high quartz (O$_2$Si), +3% equibiaxial strain in (11-20), other strain components zero by LDA (remark: doubtful) -> hole effective mass (harmonic mean over directions) 2.866 m_0
Li2VBiO6 [R3] by r²SCAN+rVV10 -> hole effective mass (harmonic mean over directions) 1.492 m_0
CoLiOSe [R3m], at p = 1.5 GPa by PBEsol -> hole effective mass (harmonic mean over directions) 3.206 m_0
LuO$_7$ScSi$_2$ [C2] by PBE -> hole effective mass (harmonic mean over directions) 2.977 m_0
AlAsInP [Pmm2], under uniaxial strain of +2% in the [100] direction by PBE -> hole effective mass (harmonic mean over directions) 0.187 m_0
Mo$_4$S$_5$Se$_3$ [Cm], -3.6% equibiaxial strain in (100), other strain components zero by r²SCAN+rVV10 -> hole effective mass (harmonic mean over directions) 1.004 m_0
Ge3SiO8 [Cmmm], +1.5% biaxial strain in the (001) plane, other dimensions held by TASK -> hole effective mass (harmonic mean over directions) 1.396 m_0
rhodochrosite (MnCO3) [R-3c], -0.5% biaxial strain in the (10-10) plane by LDA+U (remark: doubtful) -> hole effective mass (harmonic mean over directions) 2.144 m_0
BiLiO$_6$Pb$_2$ [R3], -1.5% equibiaxial strain in (0001), other strain components zero by PBEsol -> hole effective mass (harmonic mean over directions) 1.937 m_0, strain energy 5.007 meV/atom, avg. in-plane stress (+ = tension) -3.495 GPa
HgPbTe$_2$ [R3m], under biaxial strain of +1.2% in the (0001) plane by LDA -> hole effective mass (harmonic mean over directions) 0.420 m_0
YGa2N3 [C2/c] by PBEsol (remark: doubtful) -> hole effective mass (harmonic mean over directions) 0.431 m_0
perovskite GeMgO$_3$, under uniaxial strain of +1.5% in the [001] direction by mBJ -> hole effective mass (harmonic mean over directions) 1.764 m_0
BaO [P4/nmm], at the lattice parameters of PbO by optB88-vdW -> hole effective mass (harmonic mean over directions) 1.562 m_0, C11 39.30 GPa, C12 120.0 GPa, C13 39.72 GPa, C33 12.48 GPa
AlInN$_3$Sc [P3m1] by PBEsol -> hole effective mass (harmonic mean over directions) 0.684 m_0
O$_6$SnSr$_2$Ti [Pmm2], at p = 2.5 GPa by PBEsol (remark: doubtful) -> hole effective mass (harmonic mean over directions) 1.091 m_0
GeHf$_2$N$_4$ [Pm] by GLLB-SC -> hole effective mass (harmonic mean over directions) 2.325 m_0
Li2TaNbO6 [R3], -3% uniaxial strain along [0001], other dimensions held by PBEsol (remark: doubtful) -> hole effective mass (harmonic mean over directions) 2.857 m_0
LiNaNbO$_6$Ta [R3], +1.5% equibiaxial strain in (0001), other strain components zero by PBEsol -> hole effective mass (harmonic mean over directions) 2.621 m_0, strain energy 3.202 meV/atom, avg. in-plane stress (+ = tension) 3.352 GPa
HfZrGeTiO8 [I-4] by RPBE -> hole effective mass (harmonic mean over directions) 2.295 m_0
NbReSe$_8$W$_2$ [Pmm2] by rev-vdW-DF2 -> hole effective mass (harmonic mean over directions) 0.992 m_0
ScInO3 [R32], +2% biaxial strain in the (0001) plane by r2SCAN -> hole effective mass (harmonic mean over directions) 2.811 m_0, avg. in-plane stress (+ = tension) 6.606 GPa
γ-CuI by LDA -> hole effective mass (harmonic mean over directions) 0.364 m_0, shear modulus (VRH average) 13.83 GPa, Young's modulus E in the Hill approximation 38.61 GPa, C11 72.27 GPa, C12 56.71 GPa [experimental value: hole mass = 1.4 m_e (γ), C11 = 45.1 GPa (sphalerite), C12 = 30.7 GPa (sphalerite)]
AlAs$_6$GaIn$_4$ [Cm] by r2SCAN -> hole effective mass (harmonic mean over directions) 0.083 m_0
trigonal Se, under uniaxial strain of -0.75% in the [11-20] direction by rev-vdW-DF2 (remark: doubtful: it relaxed to a cell whose proportions differ from the given one's by over 8%) -> hole effective mass (harmonic mean over directions) 0.250 m_0, strain energy 0.128 meV/atom, tension-positive uniaxial stress -0.160 GPa [experimental value: unstrained Se (trigonal, P3121): hole mass = 1.4 m_e (density-of-states)]
scotlandite (O$_3$PbS), under biaxial strain of +2.25% in the (010) plane by PBEsol -> hole effective mass (harmonic mean over directions) 3.490 m_0, strain energy 4.204 meV/atom, avg. in-plane stress (+ = tension) 2.251 GPa
Cs$_2$MnSnTe$_4$ [Fddd], under uniaxial strain of +2.4% in the [010] direction by PBE -> hole effective mass (harmonic mean over directions) 0.363 m_0, maximum atom-resolved spin moment 4.187 μB, strain energy 0.634 meV/atom, tension-positive uniaxial stress 0.210 GPa
MgGeO2 [P4mm] by vdW-DF-cx -> hole effective mass (harmonic mean over directions) 1.159 m_0
MgPb$_2$S$_2$Se [P3m1] by PBE -> hole effective mass (harmonic mean over directions) 0.226 m_0
Al$_3$As$_2$P [P3m1] by PBE -> hole effective mass (harmonic mean over directions) 0.272 m_0, shear modulus (VRH average) 42.11 GPa, Young's modulus E in the Hill approximation 105.8 GPa, C11 136.0 GPa, C12 44.33 GPa
Sb$_2$SeTe$_2$, 2D sheet, uniaxial ε = +1.5% along the shortest lattice translation by WC -> hole effective mass (harmonic mean over directions) 0.488 m_0
CaCdHg$_6$S$_8$ [P-42m], at p = 8 GPa by GLLB-SC -> hole effective mass (harmonic mean over directions) 0.307 m_0
ScIn3Al2N6 [Cm] by SCAN -> hole effective mass (harmonic mean over directions) 1.171 m_0